Simulation summary

DFT (PBE) run on ZnSiO3 (zinc metasilicate) (space group C2/m, no. 12), point defect Va_O^{0} (2-fold site), relative to the pure elements, supercell of 30 atoms finished: energy of formation = 5.8 eV